{"compound": "Si5C", "space_group": "Imm2, #44", "method": "revTPSS", "electronic density of states near the Fermi level (within about 0.4 eV) [states/eV per atom]": 0.081}